Relaxed structures from a DFT study of Pt on Ge's site at the 90° Shockley partial in Ge (Fd-3m)

They can include metastable forms and reference structures, such as a clean host or a free molecule. Learned potentials proposed many of the starting structures, and made any amorphous part.

The defect in the dipole's cell (Ge575Pt, charge -2), relaxed in r2SCAN:
576
Lattice="19.6666 -19.7399 -0.006 21.9507 19.7399 -0.0039 0 0 16.0607" pbc="T T T"
Ge 17.193 -13.556 0.029
Ge 24.107 -13.558 0.037
Ge 19.502 -12.734 0.026
Ge 26.373 -12.684 0.032
Ge 12.456 -10.285 0.019
Ge 7.796 -6.946 0.04
Ge 10.128 -6.042 0.04
Ge 33.226 -3.052 0.033
Ge 32.098 3.516 0.039
Ge 32.082 6.04 0.024
Ge 34.412 6.951 0.028
Ge 29.751 10.291 0.017
Ge 15.836 12.688 0.003
Ge 22.707 12.742 0.022
Ge 18.105 13.559 0.012
Ge 25.018 13.568 0.032
Ge 21.935 -16.857 0.081
Ge 17.299 -16.018 0.059
Ge 10.116 -3.519 0.065
Ge 5.272 -2.871 0.098
Ge 39.679 -0.413 0.114
Ge 37.355 0.424 0.136
Ge 36.95 2.88 0.062
Ge 9.037 3.028 0.116
Ge 4.538 3.728 0.092
Ge 18.01 16.009 0.051
Ge 24.915 16.029 0.071
Ge 20.279 16.858 0.062
Ge 2.581 0.42 0.172
Ge 32.867 -0.663 0.332
Ge 4.936 -0.411 0.251
Ge 9.482 0.649 0.545
Ge 30.647 -0.454 1.444
Ge 11.856 0.667 1.498
Ge 29.943 -2.838 1.848
Ge 16.45 -0.414 1.776
Ge 29.773 -10.218 1.944
Ge 32.067 -7.046 1.941
Ge 27.548 -6.13 1.94
Ge 20.793 -3.696 1.925
Ge 27.643 -3.677 1.933
Ge 13.729 -3.629 1.9
Ge 16.132 -2.863 1.903
Ge 23.134 -2.857 1.933
Ge 23.579 -0.418 1.949
Ge 18.814 0.409 1.85
Ge 19.106 2.862 1.905
Ge 12.304 3.049 1.869
Ge 28.524 3.645 1.936
Ge 21.442 3.699 1.924
Ge 14.616 3.759 1.887
Ge 28.555 6.125 1.95
Ge 14.674 6.2 1.924
Ge 16.977 6.997 1.948
Ge 10.119 7.107 1.942
Ge 12.421 10.271 1.947
Ge 13.682 -13.587 2.041
Ge 20.665 -13.562 2.042
Ge 16.001 -12.743 2.031
Ge 22.958 -12.728 2.038
Ge 15.976 -10.27 2.001
Ge 22.924 -10.27 1.999
Ge 18.303 -9.452 1.993
Ge 11.29 -9.421 2.028
Ge 25.216 -9.417 1.99
Ge 18.34 -6.985 1.958
Ge 25.248 -6.967 1.96
Ge 11.303 -6.912 2.034
Ge 34.363 -6.259 2.009
Ge 20.671 -6.161 1.957
Ge 13.662 -6.114 1.956
Ge 26.05 0.363 2.03
Ge 26.148 2.843 1.959
Ge 21.547 6.162 1.952
Ge 30.913 6.925 2.022
Ge 23.881 6.985 1.965
Ge 16.996 9.442 1.979
Ge 30.922 9.43 2.021
Ge 23.909 9.453 1.993
Ge 19.289 10.282 1.989
Ge 26.237 10.279 2
Ge 19.248 12.738 2.022
Ge 26.208 12.752 2.034
Ge 21.542 13.568 2.034
Ge 18.478 -16.851 2.081
Ge 20.77 -16.021 2.082
Ge 6.584 -6.148 2.055
Ge 34.31 -3.841 2.052
Ge 6.503 -3.673 2.094
Ge 36.534 -2.9 2.057
Ge 8.823 -2.77 2.112
Ge 36.295 -0.436 2.15
Ge 33.398 2.751 2.066
Ge 5.687 2.894 2.111
Ge 35.7 3.676 2.052
Ge 7.908 3.826 2.111
Ge 7.85 6.258 2.051
Ge 21.436 16.026 2.071
Ge 23.726 16.857 2.086
Ge 1.47 -0.419 2.175
Ge 40.739 0.423 2.15
Ge 33.976 0.323 2.255
Ge 6.046 0.441 2.285
Ge 8.426 -0.328 2.48
Ge 12.93 -0.313 3.579
Pt 30.622 0.466 3.661
Ge 15.328 0.425 3.758
Ge 28.625 -7.012 3.945
Ge 30.916 -6.23 3.93
Ge 30.903 -3.808 3.892
Ge 17.284 -3.698 3.916
Ge 24.191 -3.736 3.944
Ge 19.645 -2.877 3.924
Ge 12.558 -2.763 3.899
Ge 19.937 -0.424 3.858
Ge 22.296 0.414 3.875
Ge 29.701 2.664 3.87
Ge 15.67 2.872 3.884
Ge 22.579 2.871 3.927
Ge 17.991 3.692 3.913
Ge 24.942 3.687 3.938
Ge 11.257 3.935 3.901
Ge 18.093 6.152 3.949
Ge 11.26 6.337 3.937
Ge 13.573 7.046 3.935
Ge 13.571 9.467 3.948
Ge 17.179 -13.569 4.046
Ge 19.489 -12.747 4.044
Ge 26.371 -12.686 4.047
Ge 12.466 -10.274 4.032
Ge 19.455 -10.287 4.007
Ge 26.339 -10.251 4.002
Ge 21.764 -9.463 4.003
Ge 14.799 -9.442 4.004
Ge 28.628 -9.431 3.953
Ge 14.828 -6.961 3.968
Ge 21.792 -7.008 3.97
Ge 17.18 -6.163 3.959
Ge 24.098 -6.181 3.969
Ge 33.169 -3.011 4.042
Ge 26.492 -2.935 3.96
Ge 32.085 3.543 4.026
Ge 32.108 6.057 4.024
Ge 25.038 6.158 3.966
Ge 20.405 6.988 3.962
Ge 27.39 6.97 3.963
Ge 34.422 6.97 4.037
Ge 20.433 9.45 3.992
Ge 27.412 9.453 4.003
Ge 15.866 10.267 3.991
Ge 22.746 10.277 4.003
Ge 29.753 10.284 4.031
Ge 15.828 12.699 4.028
Ge 22.708 12.74 4.036
Ge 18.098 13.565 4.035
Ge 25.02 13.566 4.047
Ge 21.936 -16.858 4.099
Ge 17.276 -16.031 4.08
Ge 24.105 -13.56 4.052
Ge 7.797 -6.951 4.056
Ge 10.129 -6.045 4.055
Ge 10.118 -3.521 4.08
Ge 5.273 -2.872 4.115
Ge 32.708 -0.617 4.136
Ge 36.921 2.867 4.078
Ge 9.039 3.028 4.13
Ge 4.538 3.727 4.108
Ge 17.999 16.017 4.073
Ge 24.916 16.027 4.087
Ge 20.269 16.861 4.086
Ge 27.065 -0.568 4.176
Ge 39.626 -0.416 4.169
Ge 2.583 0.42 4.192
Ge 37.27 0.405 4.205
Ge 4.937 -0.411 4.268
Ge 9.488 0.649 4.559
Ge 29.405 -0.497 5.429
Ge 11.863 0.667 5.511
Ge 16.45 -0.416 5.791
Ge 32.065 -7.061 5.924
Ge 27.558 -3.828 5.949
Ge 20.759 -3.713 5.943
Ge 13.728 -3.632 5.916
Ge 16.131 -2.866 5.918
Ge 23.085 -2.877 5.943
Ge 29.796 -2.924 5.874
Ge 23.322 -0.419 5.914
Ge 18.813 0.407 5.862
Ge 25.646 0.395 5.916
Ge 26.073 2.844 5.945
Ge 19.102 2.86 5.918
Ge 12.307 3.048 5.883
Ge 28.488 3.608 5.853
Ge 21.437 3.698 5.934
Ge 14.62 3.757 5.9
Ge 14.676 6.198 5.937
Ge 12.422 10.26 5.949
Ge 15.983 -12.759 6.048
Ge 15.964 -10.284 6.017
Ge 22.906 -10.294 6.016
Ge 29.772 -10.22 5.957
Ge 18.292 -9.465 6.01
Ge 25.194 -9.456 6.01
Ge 11.284 -9.431 6.042
Ge 18.325 -6.998 5.974
Ge 25.203 -7.02 5.982
Ge 20.653 -6.175 5.972
Ge 27.502 -6.242 5.97
Ge 34.34 -6.228 6.025
Ge 13.659 -6.119 5.971
Ge 28.538 6.096 5.96
Ge 21.547 6.162 5.965
Ge 30.903 6.901 6.021
Ge 16.98 6.994 5.961
Ge 23.879 6.987 5.975
Ge 10.119 7.105 5.957
Ge 16.997 9.439 5.992
Ge 30.916 9.414 6.039
Ge 23.908 9.454 6.006
Ge 19.289 10.281 6.003
Ge 26.236 10.279 6.013
Ge 19.248 12.737 6.036
Ge 26.209 12.752 6.049
Ge 21.542 13.566 6.048
Ge 18.473 -16.857 6.095
Ge 20.764 -16.028 6.097
Ge 13.659 -13.605 6.054
Ge 20.656 -13.573 6.057
Ge 22.948 -12.745 6.055
Ge 11.3 -6.92 6.05
Ge 6.586 -6.149 6.069
Ge 34.276 -3.795 6.058
Ge 6.507 -3.674 6.108
Ge 36.504 -2.883 6.074
Ge 8.825 -2.771 6.126
Ge 33.342 2.766 6.055
Ge 5.688 2.893 6.126
Ge 35.672 3.653 6.076
Ge 7.91 3.824 6.126
Ge 7.85 6.256 6.066
Ge 21.434 16.023 6.086
Ge 23.725 16.855 6.101
Ge 1.469 -0.421 6.193
Ge 36.052 -0.441 6.187
Ge 33.6 0.286 6.238
Ge 40.737 0.42 6.169
Ge 6.052 0.441 6.299
Ge 8.432 -0.327 6.494
Ge 12.931 -0.313 7.595
Ge 28.951 0.347 7.688
Ge 15.33 0.424 7.775
Ge 30.925 -6.288 7.919
Ge 30.9 -3.876 7.866
Ge 17.271 -3.706 7.937
Ge 19.628 -2.884 7.946
Ge 26.491 -2.887 7.931
Ge 12.558 -2.763 7.915
Ge 19.895 -0.426 7.898
Ge 22.231 0.42 7.925
Ge 29.562 2.765 7.91
Ge 15.67 2.871 7.901
Ge 22.557 2.873 7.948
Ge 17.991 3.689 7.929
Ge 24.92 3.695 7.946
Ge 11.26 3.933 7.916
Ge 13.575 7.045 7.948
Ge 12.445 -10.3 8.048
Ge 19.454 -10.287 8.023
Ge 26.337 -10.263 8.02
Ge 14.784 -9.461 8.019
Ge 21.763 -9.46 8.018
Ge 28.63 -9.457 7.978
Ge 14.816 -6.975 7.984
Ge 21.788 -7.001 7.987
Ge 28.626 -7.044 7.97
Ge 17.168 -6.173 7.977
Ge 24.093 -6.165 7.983
Ge 24.186 -3.71 7.959
Ge 26.647 -0.419 7.963
Ge 32.045 3.482 8.048
Ge 32.054 6.016 8.046
Ge 18.094 6.148 7.963
Ge 25.031 6.164 7.982
Ge 11.262 6.335 7.952
Ge 20.405 6.987 7.976
Ge 27.385 6.968 7.971
Ge 20.434 9.448 8.006
Ge 13.571 9.467 7.958
Ge 27.409 9.452 8.016
Ge 15.865 10.269 7.999
Ge 22.746 10.276 8.017
Ge 29.751 10.282 8.045
Ge 15.823 12.705 8.029
Ge 22.71 12.739 8.05
Ge 18.093 13.568 8.044
Ge 21.936 -16.861 8.112
Ge 17.276 -16.033 8.093
Ge 17.176 -13.571 8.06
Ge 24.104 -13.565 8.068
Ge 19.487 -12.748 8.058
Ge 26.37 -12.695 8.064
Ge 7.797 -6.952 8.071
Ge 10.129 -6.046 8.07
Ge 10.119 -3.522 8.095
Ge 33.136 -3.001 8.077
Ge 5.275 -2.873 8.128
Ge 36.918 2.867 8.089
Ge 9.042 3.027 8.145
Ge 4.538 3.723 8.123
Ge 34.39 6.93 8.053
Ge 25.021 13.565 8.06
Ge 17.99 16.023 8.08
Ge 24.919 16.026 8.1
Ge 20.262 16.861 8.095
Ge 39.582 -0.42 8.158
Ge 2.59 0.419 8.203
Ge 37.203 0.4 8.178
Ge 4.943 -0.412 8.281
Ge 32.632 -0.617 8.408
Ge 9.493 0.648 8.574
Ge 30.275 -0.653 9.438
Ge 11.868 0.667 9.529
Ge 16.436 -0.416 9.819
Ge 32.071 -7.068 9.939
Ge 27.568 -3.749 9.935
Ge 13.725 -3.633 9.934
Ge 29.878 -3.03 9.881
Ge 16.126 -2.867 9.939
Ge 18.791 0.409 9.901
Ge 19.096 2.86 9.94
Ge 12.308 3.049 9.9
Ge 28.455 3.655 9.937
Ge 14.621 3.757 9.918
Ge 15.963 -10.282 10.032
Ge 22.914 -10.282 10.03
Ge 29.777 -10.232 9.98
Ge 18.292 -9.463 10.025
Ge 25.204 -9.439 10.022
Ge 18.324 -6.997 9.991
Ge 25.222 -6.995 9.99
Ge 20.651 -6.172 9.99
Ge 27.521 -6.188 9.967
Ge 34.349 -6.239 10.035
Ge 13.657 -6.12 9.987
Ge 20.757 -3.71 9.962
Ge 23.083 -2.869 9.964
Ge 23.308 -0.411 9.953
Ge 25.627 0.433 9.972
Ge 26.048 2.875 9.966
Ge 21.429 3.701 9.958
Ge 28.527 6.134 9.989
Ge 14.676 6.199 9.953
Ge 21.544 6.164 9.984
Ge 30.897 6.907 10.048
Ge 16.981 6.991 9.974
Ge 23.875 6.99 9.994
Ge 10.123 7.096 9.976
Ge 16.998 9.436 10
Ge 23.907 9.456 10.023
Ge 12.426 10.253 9.964
Ge 19.29 10.279 10.016
Ge 26.235 10.28 10.027
Ge 19.248 12.736 10.045
Ge 18.475 -16.854 10.105
Ge 20.767 -16.025 10.11
Ge 13.66 -13.599 10.069
Ge 20.66 -13.568 10.071
Ge 15.986 -12.756 10.062
Ge 22.952 -12.737 10.069
Ge 11.283 -9.431 10.058
Ge 11.299 -6.92 10.066
Ge 6.586 -6.15 10.084
Ge 34.279 -3.807 10.07
Ge 6.507 -3.674 10.122
Ge 36.508 -2.889 10.09
Ge 8.826 -2.771 10.141
Ge 33.361 2.769 10.09
Ge 5.69 2.892 10.14
Ge 35.687 3.665 10.087
Ge 7.911 3.823 10.141
Ge 7.851 6.254 10.082
Ge 30.914 9.419 10.055
Ge 26.209 12.752 10.063
Ge 21.542 13.564 10.06
Ge 21.436 16.023 10.094
Ge 23.726 16.855 10.11
Ge 1.461 -0.422 10.191
Ge 36.126 -0.437 10.23
Ge 40.725 0.421 10.155
Ge 6.057 0.441 10.311
Ge 33.727 0.316 10.365
Ge 8.434 -0.328 10.507
Ge 12.931 -0.313 11.619
Ge 29.273 0.325 11.564
Ge 15.331 0.425 11.806
Ge 30.941 -6.31 11.949
Ge 30.944 -3.909 11.907
Ge 26.537 -2.862 11.945
Ge 12.557 -2.763 11.933
Ge 19.902 -0.422 11.928
Ge 26.874 -0.412 11.867
Ge 29.638 2.774 11.918
Ge 15.669 2.874 11.921
Ge 11.258 3.931 11.934
Ge 19.461 -10.278 12.037
Ge 26.34 -10.256 12.033
Ge 14.789 -9.455 12.036
Ge 21.772 -9.449 12.032
Ge 28.629 -9.441 11.986
Ge 14.819 -6.969 12.001
Ge 21.804 -6.989 12
Ge 28.628 -7.022 11.975
Ge 17.172 -6.169 11.994
Ge 24.114 -6.148 11.994
Ge 17.275 -3.702 11.955
Ge 24.218 -3.689 11.966
Ge 19.633 -2.879 11.967
Ge 22.241 0.426 11.967
Ge 22.559 2.879 11.97
Ge 17.991 3.69 11.953
Ge 24.919 3.709 11.982
Ge 18.093 6.149 11.981
Ge 25.025 6.174 12.006
Ge 11.262 6.333 11.972
Ge 13.574 7.046 11.965
Ge 20.406 6.985 11.997
Ge 27.376 6.985 12.001
Ge 20.433 9.447 12.022
Ge 13.572 9.468 11.977
Ge 27.406 9.465 12.036
Ge 15.87 10.259 12.009
Ge 22.746 10.272 12.037
Ge 15.835 12.689 12.037
Ge 21.939 -16.858 12.123
Ge 17.286 -16.024 12.105
Ge 17.183 -13.563 12.074
Ge 24.106 -13.56 12.082
Ge 19.495 -12.74 12.072
Ge 26.372 -12.69 12.077
Ge 12.451 -10.29 12.065
Ge 7.796 -6.949 12.087
Ge 10.128 -6.045 12.086
Ge 10.117 -3.521 12.112
Ge 33.175 -3.025 12.104
Ge 5.274 -2.872 12.141
Ge 36.93 2.873 12.105
Ge 32.087 3.518 12.076
Ge 4.541 3.726 12.135
Ge 32.071 6.041 12.068
Ge 34.405 6.945 12.072
Ge 29.75 10.286 12.063
Ge 22.71 12.737 12.065
Ge 18.101 13.564 12.057
Ge 25.019 13.567 12.073
Ge 18.003 16.017 12.092
Ge 24.917 16.027 12.111
Ge 20.273 16.859 12.106
Ge 39.632 -0.416 12.17
Ge 2.59 0.42 12.203
Ge 37.28 0.412 12.2
Ge 9.039 3.027 12.162
Ge 4.942 -0.411 12.288
Ge 32.727 -0.639 12.474
Ge 9.485 0.649 12.591
Ge 30.362 -0.633 13.488
Ge 11.857 0.666 13.545
Ge 16.455 -0.415 13.846
Ge 29.923 -3.012 13.902
Ge 23.435 -0.405 13.938
Ge 18.823 0.408 13.939
Ge 25.809 0.419 13.935
Ge 12.306 3.047 13.917
Ge 28.491 3.649 13.948
Ge 14.616 3.762 13.934
Ge 15.972 -10.273 14.047
Ge 22.922 -10.273 14.044
Ge 29.774 -10.218 13.993
Ge 18.301 -9.454 14.04
Ge 25.212 -9.427 14.036
Ge 32.079 -7.069 13.976
Ge 18.337 -6.988 14.005
Ge 25.237 -6.981 14.004
Ge 34.367 -6.267 14.044
Ge 20.667 -6.161 14.004
Ge 27.537 -6.171 13.982
Ge 13.659 -6.116 14.004
Ge 20.784 -3.699 13.974
Ge 27.608 -3.729 13.954
Ge 13.727 -3.63 13.95
Ge 16.13 -2.864 13.956
Ge 23.12 -2.856 13.976
Ge 19.104 2.861 13.962
Ge 26.092 2.873 13.974
Ge 21.44 3.696 13.988
Ge 28.543 6.131 13.995
Ge 14.674 6.204 13.971
Ge 21.546 6.161 14.007
Ge 16.979 6.995 13.99
Ge 23.88 6.981 14.027
Ge 10.119 7.106 13.99
Ge 16.998 9.438 14.018
Ge 23.908 9.452 14.046
Ge 12.428 10.254 13.988
Ge 19.291 10.279 14.032
Ge 26.232 10.287 14.047
Ge 18.487 -16.849 14.118
Ge 20.775 -16.018 14.122
Ge 13.673 -13.588 14.088
Ge 20.667 -13.561 14.085
Ge 15.997 -12.746 14.078
Ge 22.959 -12.73 14.083
Ge 11.286 -9.425 14.075
Ge 11.301 -6.915 14.082
Ge 6.583 -6.146 14.099
Ge 34.319 -3.847 14.083
Ge 6.503 -3.672 14.138
Ge 36.533 -2.896 14.103
Ge 33.391 2.775 14.116
Ge 35.708 3.676 14.106
Ge 7.85 6.257 14.097
Ge 30.907 6.917 14.07
Ge 30.918 9.427 14.071
Ge 19.251 12.734 14.061
Ge 26.205 12.757 14.079
Ge 21.545 13.564 14.075
Ge 21.439 16.022 14.11
Ge 23.73 16.854 14.126
Ge 8.822 -2.77 14.157
Ge 1.488 -0.419 14.202
Ge 36.21 -0.434 14.231
Ge 40.769 0.428 14.165
Ge 5.686 2.894 14.156
Ge 7.908 3.825 14.156
Ge 6.044 0.441 14.327
Ge 33.853 0.331 14.37
Ge 8.425 -0.327 14.524
Ge 12.923 -0.312 15.629
Ge 29.381 0.336 15.609
Ge 15.318 0.427 15.812
Ge 12.555 -2.762 15.947
Ge 19.992 -0.424 15.946
Ge 26.987 -0.41 15.912
Ge 29.652 2.787 15.945
Ge 15.667 2.874 15.933
Ge 11.255 3.934 15.947
Ge 26.343 -10.249 16.048
Ge 21.779 -9.442 16.047
Ge 28.63 -9.426 16.003
Ge 14.826 -6.964 16.014
Ge 21.815 -6.981 16.014
Ge 28.636 -7.004 15.997
Ge 30.944 -6.274 15.974
Ge 17.18 -6.164 16.007
Ge 24.126 -6.138 16.009
Ge 30.958 -3.864 15.955
Ge 17.288 -3.697 15.967
Ge 24.245 -3.678 15.983
Ge 19.653 -2.874 15.978
Ge 26.57 -2.851 15.968
Ge 22.385 0.404 15.996
Ge 22.595 2.866 15.988
Ge 17.987 3.696 15.965
Ge 24.962 3.664 16.014
Ge 25.048 6.144 16.027
Ge 18.09 6.155 15.997
Ge 11.26 6.336 15.984
Ge 20.402 6.991 16.012
Ge 27.392 6.977 16.015
Ge 13.571 7.05 15.984
Ge 13.57 9.473 16.002
Ge 20.432 9.451 16.039
Ge 27.41 9.46 16.045
Ge 15.87 10.259 16.03
Ge 19.469 -10.272 16.052
Ge 14.795 -9.449 16.05
Ge 22.744 10.279 16.052
